- reduced-density amorphous InGaZnO4 (ρ = 4.75 g cm⁻³), In atom (bonded to 6 O; to 5 O without the defect; 3.37 Å from the defect) at interstitial H (charge -1; as a hydroxyl; nearest metals Ga at 2.4 Å, Ga at 2.5 Å, Zn at 2.5 Å, Zn at 3.2 Å and In at 3.4 Å): r2SCAN (remark: not checked against measurements; a learned potential made the glass; metals trap two of the electrons, and in HSE06 such forms are almost never as stable as charge +1; includes a lasting rearrangement of the glass; without the cell's charged background, about 0.2 eV higher per unit of positive charge; with the core hole its sign may differ) In 1s XPS binding energy shift (initial-state approximation) referenced to the mean of all In sites in the defect-free film -0.31 eV, initial-state chemical shift of the In 1s XPS binding energy from the same atom's defect-free value -0.14 eV
- amorphous SiO2, one NO molecule: transition-state theory on r²SCAN+rVV10 (remark: not checked against measurements; a learned potential made the glass; the search can miss sites where the gas takes an electron or reacts; uncertain by an order of magnitude or more; a real film may be far more permeable) median log10 gas permeability over 5 cells (mol·m⁻¹·s⁻¹·Pa⁻¹, dilute limit, 25 °C) -24.8, median log10 gas permeability over 5 cells (mol·m⁻¹·s⁻¹·Pa⁻¹, dilute limit, 200 °C) -21.3, median log10 gas permeability over 5 cells (mol·m⁻¹·s⁻¹·Pa⁻¹, dilute limit, 400 °C) -19.5, median log10 gas permeability over 5 cells (mol·m⁻¹·s⁻¹·Pa⁻¹, dilute limit, 900 °C) -17.5